RbY2CsS4 (space group P-6m2) was studied in PBEsol, where its volume per atom equals 27 Å³/atom. Within PBEsol, Na1 S1 Se1 Y1 (space group R3m) is found to have a directional harmonic mean hole mass ⟨1/m_h*⟩⁻¹ of 0.498 m_0, a polycrystalline shear modulus in the Voigt-Reuss-Hill approximation of 28.96 GPa, a VRH-averaged elastic modulus E of 71.50 GPa, a c11 of 100.8 GPa and a c12 of 26.70 GPa.